| crystal | space group | system | functional | remark | result |
|---|---|---|---|---|---|
| cubic HfIrMoZr | F-43m | neutral molybdenum antisite on the hafnium site, 32 atoms per supercell, pure elements as reference | r2SCAN | - | ΔEf 0.70 eV |
| TiMnIrSn | F-43m | (110) surface, 6.5 Å film | r2SCAN | doubtful | workfunction 4.35 eV |
| La2C2N4ClF | Pm | - | PBEsol | - | bulk modulus 80 GPa |
| M-type LuTaO4 | C2/c | - | PBE0 | - | calculated maximum bandgap in the neighbourhood of the Fermi energy 6.513 eV; calculated HOMO-LUMO gap 6.513 eV |
| monoclinic CaF₆Mn (010) | C2/m | 14.3 Å thick | LDA | - | CBM depth below vacuum 6.49 eV |
| InGaP2 | R3m | neutral P-on-In antisite (site 1 of 4), 48-atom cell | r2SCAN | - | average outward relaxation of the first-neighbor shell around the defect -0.079 Å; maximum change in position of a host atom 0.195 Å |
| monoclinic Hg₃SeTe₅Zn₃ | Pm | neutral mercury antisite on the zinc site (site 2 of 3), 24 atoms per supercell, pure elements as reference | r2SCAN | - | ΔEf 0.87 eV |
| tetragonal Ir₃Si | I4/mcm | gallium at the iridium position (13-fold site), 1/24 substitution | PBEsol | - | density of states within about 0.4 eV of the Fermi energy 0.541 states/eV per atom |
| Ta2W3Mo4 | P-3m1 | - | PET-OMat-S (machine-learned potential) | without LO-TO splitting | top zone-centre optical mode 242 cm^-1 |
| monoclinic Al₃Ga₂Mg₂ (010) | C2/m | 10.1 Å thick | r2SCAN | - | workfunction 4.32 eV |
| tetragonal AlFe₂W | P4/mmm | - | HSEsol | - | calculated energy band gap 0.00 eV |
| monoclinic CrGaSe₃ | P2₁/m | nanosheet, 2-layer | rVV10 | - | net magnetic moment μ 0.60 μ_B/atom |
| orthorhombic NbNiTi | Ima2 | neutral nickel-site vacancy, 24-atom supercell | HSE06 | - | density of states within about 0.4 eV of the Fermi energy 0.842 states/eV per atom |
| monoclinic Nb₂PdS₄Se₂ | C2/m | gallium at the palladium position, 1/5 substitution | TM | - | density of states within about 0.4 eV of the Fermi energy 0.165 states/eV per atom |
| Ag3Al | C2/m | (100) surface, 6.0 Å film | PET-OMAD-S (machine-learned potential) | - | surface energy γ 1.22 J m-2 |
| cubic Ba₄O₃ | P-43m | - | r2SCAN | - | calculated maximum bandgap in the neighbourhood of the Fermi energy 1.260 eV; calculated HOMO-LUMO gap 0.314 eV |
| tetragonal AgInTe₂ | I-42d | lutetium at the indium position, 1/8 substitution | PBEsol | - | ΔE_sub -1.50 eV |
| Sr2Cd2P3 | C2/m | - | HSE06 | - | calculated energy band gap 1.09 eV |
| monoclinic PPt₃Sr | C2/m | lanthanum at the strontium position, 1/6 substitution | r2SCAN | doubtful: the cells may differ in a second way, such as a distortion that only some of them made, so their differences needn't come from the stated change | avg. dopant–NN distance (16 neighbors) 3.253 Å; ΔV/V (per-atom volumes) 0.445 % |
| tetragonal Au₈BaNi₄ | I4/mmm | neutral nickel antisite on the gold site (10-fold site), 26-atom supercell | PBEsol | doubtful: it relaxed to a cell whose proportions differ from the given one's by over 8% | density of states within about 0.4 eV of the Fermi energy 0.922 states/eV per atom |
| orthorhombic SbSc₅Si₂ | Fmmm | lutetium at the scandium position (4-fold site), 1/20 substitution | PBEsol | - | density of states within about 0.4 eV of the Fermi energy 1.195 states/eV per atom |
| PdSe2 | Pa-3 | Lu substituting for Pd, 1 in 8 | r2SCAN | - | unit-cell parameter a 6.313 Å; avg. dopant–NN distance (6 neighbors) 2.810 Å; ΔV/V (per-atom volumes) 3.684 % |
| tetragonal CuGaMg₂S₄ | I-42m | platinum at the copper position, 1/5 substitution | r2SCAN+D3(BJ) | - | net magnetic moment of the simulation cell (spin only) 1 Bohr magnetons; maximum atom-resolved spin moment 0.490 Bohr magnetons |
| AgTeF6 | Fm-3m | (110) surface, 9.1 Å film | TM | - | density of states within about 0.2 eV of the Fermi energy 0.192 states/eV per atom |
| delafossite YCuO2 | R-3m | As substituting for O, 1 in 14 | r2SCAN+D3(BJ) | - | net magnetic moment of the simulation cell (spin only) 1 Bohr magnetons; maximum atom-resolved spin moment 0.217 Bohr magnetons |
| rhombohedral CSi₇Sn₂ (11-20) | R3m | 5.8 Å thick | HSE06 | doubtful: it includes the strain energy of another functional's geometry | surface energy γ 1.22 J m-2 |
| monoclinic As₄Ca₅P₄ | C2/m | - | r2SCAN | - | unit-cell parameter a 7.039 Å; cell length b 12.19 Å; c-axis length 7.624 Å |
| rhombohedral ordered AlAs₀.₄Sb₀.₆ (11-20) | R3m | 8.4 Å thick | r2SCAN | - | surface energy γ 0.63 J m-2 |
| WPt3Cu2 | P4/mmm | (101) surface, 5.4 Å film | r2SCAN | - | workfunction 5.25 eV |
| Ti5Pt5Ge3Si2 | R3m | Au substituting for Pt (site 2 of 5), 20% Au | TASK | - | net magnetic moment of the simulation cell (spin only) 1 Bohr magnetons; maximum atom-resolved spin moment 0.935 Bohr magnetons |
| tetragonal ordered In₀.₈₇₅Ga₀.₁₂₅As | I-4m2 | phosphorus at the arsenic position (next to 4 In), 1/16 substitution | r2SCAN | - | unit-cell parameter a 8.553 Å; c-axis length 12.06 Å; avg. dopant–NN distance (4 neighbors) 2.561 Å; ΔV/V (per-atom volumes) -0.660 % |
| monoclinic Mo₈Ta₃ | C2/m | - | r2SCAN | - | smallest interatomic separation 2.667 Å |